At the HSE06 level, Sc2HfZn (P4/mmm) shows a lowest ω_opt(Γ) (< 0 if imaginary) of 106.4 cm-1. According to N12, Cs2Rb6Te3Se (Fmm2) has a polycrystalline P-wave velocity of 2.339 km s⁻¹, a transverse acoustic velocity vT in polycrystalline form of 1.257 km s⁻¹ and a Debye temperature derived from elastic moduli of 112.2 K. At the r2SCAN level, Ge2Si5C (#35) shows a ΔHf of 0.2 eV atom⁻¹. According to AM05, CuZnGe (#216) has an elastic stiffness c44 of 39.72 GPa, a Poisson's ratio from the Hill-averaged bulk and shear moduli of 0.362, a polycrystalline P-wave velocity of 4.350 km s⁻¹, a transverse acoustic velocity vT in polycrystalline form of 2.025 km s⁻¹ and a Debye temperature derived from elastic moduli of 272.6 K. According to HSE06, KTl2TaO4 (#8) has an a of 10.64 Å, a b-axis lattice constant of 6.489 Å, a c-axis lattice parameter of 6.002 Å, a ρ of 6.483 g/cm3, an average nearest-neighbor distance of 2.109 Å and a β (conventional cell) of 121.1 °. According to PBEsol, TiMoCSi (#25) has an average volume per atom of 13 Å³/atom. According to r2SCAN, SrPt2ZnCd (#119) has a near-Fermi-level density of states (DOS, window half-width ≈ 0.2 eV) of 0.366 states/eV per atom, a free-carrier plasma energy averaged over all directions of 5.052 eV, a Drude plasma frequency for light polarized in the basal plane of 4.661 eV, a c-axis Drude plasma frequency of 5.755 eV, a ρ0λ averaged over transport directions of 15.72 10⁻¹⁶ Ω m² and a bulk resistivity × MFP, basal plane of 18.73 10⁻¹⁶ Ω m². At the PBEsol+D3(BJ) level, KAlSeTe (#24) (+3.6% axial strain in the [010] direction) shows a computed minimum vertical band gap of 2.142 eV. According to HSE06, Ge2S3Se (Pm) has a computed minimum vertical band gap of 1.018 eV. According to BLYP, Mg2CoSn (#194) (-1% axial strain in the [11-20] direction) has a computed VBM–CBM gap of 0.0 eV. According to r2SCAN, Mg2LaHgP3 (#194) (+1.2% axial strain in the [11-20] direction) has a computed VBM–CBM gap of 0.0 eV. According to r2SCAN, LaRu2B2 (I4/mmm) has a near-Fermi-level density of states (DOS, window half-width ≈ 0.2 eV) of 0.450 states/eV per atom, a free-carrier plasma energy averaged over all directions of 3.619 eV, a Drude plasma frequency for light polarized in the basal plane of 4.131 eV, a c-axis Drude plasma frequency of 2.268 eV, a ρ0λ averaged over transport directions of 17.22 10⁻¹⁶ Ω m² and a bulk resistivity × MFP, basal plane of 13.26 10⁻¹⁶ Ω m². According to PBEsol, Cs2TlVSe4 (#121) has a conduction-band effective mass of 1.28 m_e. At the PBEsol level, SnGe4Si (#156) shows a ΔHf of 0.1 eV atom⁻¹. At the HSE06 level, Sc2Ni2Pb (#71) shows a lowest ω_opt(Γ) (< 0 if imaginary) of 61.75 cm-1. According to HSE06, InAl2GaBAs5 (#8) ((001) plane strained biaxially by +2%) (remark: without LO-TO splitting) has a highest Γ-point phonon frequency of 596 cm-1.